Computed values

Within r2SCAN+rVV10 on r2SCAN geometries, cleavage through a sheet of C on N sites in the (10-10) plane of TaN in P-6m2 (WC-type structure, 2.95 C per nm² or 1 per 4 primitive cells of the plane, neutral cell, cut between atomic planes 1.70 Å apart, with N outermost on one side and Ta on the other) (remark: not checked against measurements; r2SCAN probably overstates the clean faces' magnetism; the guest affects this cut only indirectly) is found to have a rigid ΔW<sub>sep</sub> per C atom (doped minus pure crystal) of -0.69 eV, a critical stress σ<sub>c</sub> for rigid cleavage, estimated at the r²SCAN peak-stress opening of 58.9 GPa and a peak traction change Δσ<sub>max</sub>/σ<sub>max</sub>,0 relative to the pure crystal (estimated at the r²SCAN peak opening) of -9.4 %.